DFT results

At the HSE level, intermetallic Lu10CuAu (space group I4/mmm, No. 139) (uniaxially strained by +2.4% along [001], zero transverse strain) shows a N(E) within ~0.4 eV of EF of 0.987 states/eV per atom, a total energy per atom referenced to zero strain of 3.721 meV per atom and a uniaxial stress (+ tensile, − compressive) of 1.587 GPa.
At the GGA-PBEsol level, rubidium silver telluride (Rb3AgTe) (space group P63/m, No. 176) (remark: without LO-TO splitting) shows a maximum zone-center phonon frequency (no LO-TO splitting) of 192 cm^-1.
At the HSE level, Pt8AgAu (space group P2/m) shows a formation enthalpy of 0.0 eV per atom.
According to GGA-PBEsol, Li2ClBr (space group P-4m2) (at 2 GPa) has a static relative permittivity of 4.
According to HSE, InB3P3As (space group P3m1, No. 156) has an average volume per atom of 15 Å3/atom.
At the GGA-PBEsol level, ruthenium platinum oxide (RuPtO4) (space group Cmmm, No. 65) (-2.4% (001) biaxial strain) shows an average volume per atom of 10 Å3/atom.
At the HSE level, 1T-MnSe2 (space group P-3m1) shows a N(E) within ~0.4 eV of EF of 0.239 states/eV per atom, a degree of spin polarisation around EF of 89.24 % and a maximum spin magnetic moment on a single atom of 3.773 μ_B. In the lab, MnSe2 (pyrite, Pa-3) shows an ordered moment of 5 μB (for Mn).
At the GGA-PBEsol level, Sc4GaAs5 (space group Imm2) shows a calculated smallest valence-to-conduction band gap at the same k-point of 1.264 eV.
At the r²SCAN level, Cu3Au-type Pt3Ti (+1% strain applied along the [111] axis) (remark: without LO-TO splitting) shows a maximum zone-center phonon frequency (no LO-TO splitting) of 174 cm^-1.
At the optB88-vdW level, intermetallic Mg3MoW2Rh6 (space group Cmmm, No. 65) (remark: doubtful: it includes the strain energy of another functional's geometry) shows a formation enthalpy of -0.4 eV per atom.
At the r²SCAN level, strontium magnesium zinc fluoride (SrMgZn2F8) (space group Cmmm, No. 65) (+1.6% (001) biaxial strain) shows a largest Zn–ligand distance in the first coordination shell of 2.126 angstrom and an εzz (z normal to the (001) plane) of -1.194 %.
At the GGA-PBEsol level, intermetallic Sc2PtPd (space group P4/mmm, No. 123) shows a mass density of 9.362 g/cm³, a mean nearest-neighbor separation of 2.822 angstrom, an a-axis lattice constant of 3.313 angstrom, a lattice constant c of 6.325 angstrom and a Sc-site bond length averaged over the 12 nearest neighbours of 2.963 angstrom.